DFT results

Crystal  Space group  Method  Result
intermetallic Hf2Ru  P-3m1  HSE  lowest optical phonon at the zone centre (negative if imaginary) 77.19 cm⁻¹
Ti2FeIr2PdAl2  P-4m2  MN15-L  magnetic moment 0.13 μB/atom
AlB2N3  Imm2  rSCAN  volume 7.2 Å³/atom
calcium platinum telluride (CaPtTe)  I4_1md  GGA-PBEsol  formation energy -0.95 eV/atom